Calculations on He at a vacancy trap site in Ta (tantalum) [P42/mnm] (the lowest of the inequivalent Ta sites, He next to 2 Ta) with r²SCAN (remark: not checked against measurements) yield a vacancy trapping energy of interstitial helium neglecting zero-point energy (positive when trapping is favorable) of 1.47 eV and an interstitial He–vacancy binding energy including zero-point energy (positive = attractive) of 1.50 eV.